Calculated properties

Calculations on MgBaO<sub>2</sub> (P4/nmm) with r2SCAN (remark: elastically unstable) yield an elastic modulus c<sub>11</sub> of 119 GPa, an elastic modulus c<sub>12</sub> of 162 GPa, an elastic modulus c<sub>13</sub> of 44.2 GPa, an elastic modulus c<sub>33</sub> of 170 GPa, an elastic modulus c<sub>44</sub> of 41.1 GPa and an elastic modulus c<sub>66</sub> of 103 GPa.
With r2SCAN, we obtain for MgSc<sub>2</sub> (I4/mmm) an imaginary part of the interband dielectric function at 0.5 eV of 52, an imaginary part of the interband dielectric function at 0.75 eV of 41, an imaginary part of the interband dielectric function at 1 eV of 28, an imaginary part of the interband dielectric function at 1.25 eV of 22, an imaginary part of the interband dielectric function at 1.5 eV of 22 and an imaginary part of the interband dielectric function at 2 eV of 21.
Calculations on LaSc2Cu2Ga2 (R-3m) with r2SCAN yield a CIE L* of 76, an a* coordinate in CIELAB color space of 2, a CIE b* of 4 and a C* (CIELAB color) of 4.
Calculations on In<sub>4</sub>LaCa<sub>2</sub>Ba (R-3m) with r2SCAN yield a mean net atomic charge of Ba from Bader analysis of 1.05 e, a mean net atomic charge of Ca from Bader analysis of 1.33 e, a mean net atomic charge of La from Bader analysis of 1.23 e and a mean net atomic charge of In from Bader analysis of -1.23 e.
Calculations on Sc4Os7Ge6 (Im-3m) with r2SCAN yield a germanium 4p occupation number per atom of 3.0 and a normalized first moment of the occupied Ge 4p projected density of states about E<sub>F</sub> of -3.68 eV.
Calculations on GdInCl6 (C2) with r²SCAN+rVV10 yield an In NQCC (absolute value) of 14.3 MHz and a highest pure quadrupole resonance frequency of indium of 2.35 MHz.
With HSE06, we obtain for epsilon-TiO a computed band gap E<sub>g</sub> of 0.00 eV.
Calculations on Cr<sub>2</sub>KCs<sub>3</sub>Br<sub>9</sub> (P-3m1) with r²SCAN+U+rVV10 yield a computed minimum vertical gap between the valence and conduction bands of 0.24 eV.
With r2SCAN, we obtain for In<sub>2</sub>Ir<sub>3</sub>V (P4/mmm) a nearest-neighbour bond length d(V–Ir) of 2.62 Å and a nearest-neighbour bond length d(Ir–In) of 2.81 Å.
Calculations on Rb<sub>4</sub>Br<sub>3</sub>F (P2/c) with r²SCAN+rVV10 yield an electron effective mass for density of states calculations of 0.40 m0, a conduction band effective density of states N<sub>c</sub> at 300 K of 6.4e+18 cm⁻³, a CB1–CB2 separation of 1.19 eV, a hole effective mass of 5.2 m0, a valence band DOS mass of 4.6 m0 and a N<sub>V</sub> (300 K) of 2.5e+20 cm⁻³.
With r2SCAN, we obtain for V3NiC (P21/m) an E<sub>f</sub> of -0.31 eV per atom.
Calculations on AuCu<sub>4</sub>Mn (Cmmm) with r²SCAN + SOC yield a magnetic anisotropy energy density of 0.74 MJ/m³ and a MCA energy of 0.36 meV per magnetic atom.
With r2SCAN, we obtain for CsScH2As2O8 (P21/c, #14) an electron effective mass for density of states calculations of 0.56 m0, a conduction band effective density of states N<sub>c</sub> at 300 K of 1e+19 cm⁻³, a CB1–CB2 separation of 0.28 eV, a hole effective mass of 5.3 m0, a valence band DOS mass of 4.6 m0 and a N<sub>V</sub> (300 K) of 2.5e+20 cm⁻³.
With r²SCAN+rVV10, we obtain for YPSe<sub>2</sub>S<sub>2</sub> (P-1) an electron effective mass m<sub>e</sub>* at 12° to [110] of 0.57 m0, an electron effective mass m<sub>e</sub>* at 18° to [1−1−1] of 0.83 m0 and an electron effective mass m<sub>e</sub>* at 23° to [101] of 3.5 m0.
Calculations on Y3Rh2Ge2 (Pbcm) with r2SCAN yield an E<sub>f</sub> of -1.00 eV per atom.
With r2SCAN, we obtain for CeIr2B2C (I4/mmm) a normalized volume derivative of the magnetic moment, (V/M)(dM/dV) of 4.90 and a bulk modulus (K) of 236 GPa.